- Bi2O4Sr in R-3m: r2SCAN+D3(BJ) volume 19.2 Å³ per atom